r2SCAN meta-GGA predicts that Zn₃Al₅ (P1̄, no. 2) has an E_form of 0.09 eV atom⁻¹.

r2SCAN meta-GGA predicts that Ru₂P (P6̄2m, no. 189) has an E_form of -0.40 eV atom⁻¹.

r2SCAN meta-GGA predicts that YFe6Al6 (Immm) has an E_form of -0.33 eV atom⁻¹.

r2SCAN meta-GGA predicts that RuBiAsO (P4/nmm) has an E_form of -0.58 eV atom⁻¹.

r2SCAN meta-GGA gives TlAgBe₂Cl₆ (C2/c, no. 15) an E_form of -1.35 eV atom⁻¹.

r2SCAN+rVV10 predicts that InAlP₂S₈ (P222, no. 16) has an E_form of -0.53 eV atom⁻¹.

r2SCAN+rVV10 predicts that Ba₂CaAg₂S₄ (C2/m, no. 12) has an E_form of -1.66 eV atom⁻¹.

r2SCAN meta-GGA predicts that MgPd₄PtSb (P4/mmm, no. 123) has an E_form of -0.52 eV atom⁻¹.